Calculated properties

Se₂Te₂TiZr [P2/m, no. 10] was studied in TASK, where its density of states within about 0.2 eV of the Fermi level equals 0.153 states/eV per atom.

the Au₂Cu(001) surface [Pnma, no. 62] (8.3 Å film) was studied in DFT (PBEsol), where its density of states within about 0.2 eV of the Fermi level equals 0.357 states/eV per atom.

Within DFT (PBEsol), the Ga₂In₃Sn₂(100) surface [C2/m, no. 12] (10.2 Å film) is found to have a density of states within about 0.2 eV of the Fermi level of 0.439 states/eV per atom.

Within optB88-vdW, the MnNi₅(101̄0) surface [P6̄2m, no. 189] (7.4 Å film) is found to have a density of states within about 0.2 eV of the Fermi level of 1.520 states/eV per atom, a spin polarisation near the Fermi level of -62.19 % and a largest spin moment on one atom of 3.127 μB.

the Ba₂PdSr₃(010) surface [Immm, no. 71] (11.9 Å film) was studied in DFT (r2SCAN), where its density of states within about 0.2 eV of the Fermi level equals 0.962 states/eV per atom.

The (100) surface of Hf2Zr2CN [Cmmm] (11.3 Å film) was studied in DFT (PBEsol), where its density of states within about 0.2 eV of the Fermi level equals 0.746 states/eV per atom.

the CoPtZn₂(110) surface [Fm3̄m, no. 225] (6.2 Å film) was studied in DFT (r2SCAN), where its density of states within about 0.2 eV of the Fermi level equals 0.469 states/eV per atom and its largest spin moment on one atom equals 1.867 μB.

Within r2SCAN+SOC, CaGe₂Rh₂ [P4/nmm, no. 129] is found to have a density of states within about 0.2 eV of the Fermi level of 0.420 states/eV per atom.

MoPdPt [Imm2, no. 44] was studied in r2SCAN+SOC, where its density of states within about 0.2 eV of the Fermi level equals 0.637 states/eV per atom and its mean Fermi velocity equals 4.702 10⁵ m/s.

Within optB88-vdW, GaMg₂Ru [P6₃/mmc, no. 194] is found to have a density of states within about 0.2 eV of the Fermi level of 0.511 states/eV per atom.

Within DFT (r2SCAN), the AuGaMg₆(100) surface [I4/mmm, no. 139] (12.3 Å film) is found to have a density of states within about 0.2 eV of the Fermi level of 0.340 states/eV per atom.

A (110)-cut slab of FeNi (about 10 Å thick ({110} on the underlying cubic axes), with Mo for the outermost Fe) was studied in vdW-DF-cx, where its density of states within about 0.2 eV of the Fermi level equals 1.396 states/eV per atom, its spin polarisation near the Fermi level equals -29.56 % and its largest spin moment on one atom equals 2.466 μB.

Within PBEsol+SOC, a (001) film of Rh3Ni4 (about 12 Å thick ({100} on the underlying cubic axes), with Co for the outermost Rh) is found to have a density of states within about 0.2 eV of the Fermi level of 1.472 states/eV per atom, a largest spin moment on one atom of 1.903 μB and a largest orbital moment on one atom, in size of 0.091 μB.

Within DFT-LDA, a (010) film of La5FeAg2 (about 12 Å thick (on the ordered crystal's own axes)) is found to have a density of states within about 0.2 eV of the Fermi level of 0.982 states/eV per atom.

Within DFT (PBEsol), the (100) surface of InAu2Sb [Pmmn] (8.7 Å film) is found to have a density of states within about 0.2 eV of the Fermi level of 0.334 states/eV per atom.

Within DFT (PBEsol), a (001) film of Ni3P (about 10 Å thick, with Co for the outermost Ni) is found to have a density of states within about 0.2 eV of the Fermi level of 0.930 states/eV per atom, a spin polarisation near the Fermi level of -37.61 % and a largest spin moment on one atom of 0.885 μB.

Within rVV10, an isolated sheet of BrCoTe [Pmmn, no. 59] (2 layers) is found to have a density of states within about 0.2 eV of the Fermi level of 0.428 states/eV per atom, a spin polarisation near the Fermi level of -6.03 % and a largest spin moment on one atom of 0.189 μB.

Within hybrid DFT (HSE06), the (10-10) surface of La2RuIr3 [P63/mmc] (9.4 Å film) is found to have a density of states within about 0.2 eV of the Fermi level of 0.399 states/eV per atom.

the C₂Mo₂V(112̄0) surface [R3̄m, no. 166] (5.9 Å film) was studied in r2SCAN+SOC, where its density of states within about 0.2 eV of the Fermi level equals 0.715 states/eV per atom.

The (100) surface of Ti5WGe2Si2 [Cmmm] (5.3 Å film) was studied in r2SCAN+SOC, where its density of states within about 0.2 eV of the Fermi level equals 0.909 states/eV per atom.

the Mo₅TiV₆(010) surface [Cmmm, no. 65] (19.4 Å film) was studied in vdW-DF3-opt2, where its density of states within about 0.2 eV of the Fermi level equals 1.099 states/eV per atom.

the CoGaNbRh(110) surface [F4̄3m, no. 216] (10.7 Å film) was studied in hybrid DFT (HSE06), where its density of states within about 0.2 eV of the Fermi level equals 0.190 states/eV per atom, its spin polarisation near the Fermi level equals 19.98 % and its largest spin moment on one atom equals 1.794 μB.

Within DFT (PBEsol), a (112̄0)-cut slab of AgIn₂Ni₂ (about 9 Å thick, with Co for the outermost Ag) is found to have a density of states within about 0.2 eV of the Fermi level of 0.853 states/eV per atom, a spin polarisation near the Fermi level of -37.70 % and a largest spin moment on one atom of 1.557 μB.

the GaRh₃(100) surface [Pmmn, no. 59] (4.4 Å film) was studied in hybrid DFT (HSE06) (remark: doubtful), where its density of states within about 0.2 eV of the Fermi level equals 0.446 states/eV per atom.